First-principles data

orthorhombic Cd2Hg2SeTe3 (Amm2), Te_Cd^0 (next to 2 Se and 2 Te), calculated in a cell of 32 atoms by TPSS => total spin magnetic moment of the cell 2 μ_B, maximum local spin moment 0.565 μ_B
tetragonal Mg3VRh4 (P4/mmm) by DFT-HSE06 (remark: doubtful: the run may have ended in a false, metastable or unconverged electronic or spin state) => near-Fermi-level density of states (DOS, window half-width ≈ 0.2 eV) 0.396 states/eV per atom, spin polarization P close to the Fermi level 27.31 %, maximum local spin moment 1.137 μ_B
brownmillerite-type Ca2Al2O5, Rh_Al (4-fold site), 1 in every 8 substituted by ωB97X (remark: doubtful) => calculated largest gap near EF 7.423 eV
orthorhombic MgPt4Ni3Pd (Fmm2) by EAM (force field) => bulk modulus B 191 GPa